Calculated properties

According to r2SCAN+U, FeAlIrO6 (P-31c) has a Fe 3d partial density of states at the Fermi level per eV per Fe atom of 0.029, an Al 3p partial density of states at the Fermi level per eV per Al atom of 0.002, an Ir 5d partial density of states at the Fermi level per eV per Ir atom of 0.20 and an O 2p partial density of states at the Fermi level per eV per O atom of 0.073.
At the DFT (r2SCAN) level, Sc8CP3Se3 (R-3m) shows a Sc 3d partial density of states at the Fermi level per eV per Sc atom of 0.93, a C 2p partial density of states at the Fermi level per eV per C atom of 0.030, a P 3p partial density of states at the Fermi level per eV per P atom of 0.068 and a Se 4p partial density of states at the Fermi level per eV per Se atom of 0.073.
At the DFT (r2SCAN) level, TbMnSi (Pnma) shows a Tb 5d partial density of states at the Fermi level per eV per Tb atom of 1.01, a Mn 3d partial density of states at the Fermi level per eV per Mn atom of 0.72 and a Si 3p partial density of states at the Fermi level per eV per Si atom of 0.14.
According to DFT (r2SCAN), VPd3Pt (Cmcm) has a V 3d partial density of states at the Fermi level per eV per V atom of 1.48, a Pd 4d partial density of states at the Fermi level per eV per Pd atom of 0.60 and a Pt 5d partial density of states at the Fermi level per eV per Pt atom of 0.65.